{"formula": "CaCo₂RhSi₂", "sg": "Imma", "xc": "r2SCAN meta-GGA", "width of hyperbolic range [eV]": 0.00, "mean interband ε2 from 800 to 2500 nm": 26}
{"formula": "TiW₃P₄", "sg": "Pm", "xc": "r2SCAN meta-GGA", "mean Bader charge (Ti) [e]": 1.45, "mean Bader charge (W) [e]": 0.89, "mean Bader charge (P) [e]": -1.03}
{"formula": "Yb₄Bi₃", "sg": "I4̄3d", "xc": "r²SCAN+rVV10", "volume [Å³/atom]": 29.9}
{"formula": "Sc₅CrRu₆", "sg": "Immm", "xc": "r2SCAN meta-GGA", "bulk modulus [GPa]": 159}